Simulation summary

NaPd2In (Cmmm), no spin
functional: r²SCAN
D$_{calc}$: 8.50 g/cm^3
cohesion energy: 3.31 eV atom⁻¹
electronic DOS g(E$_{F}$): 0.306 per eV per atom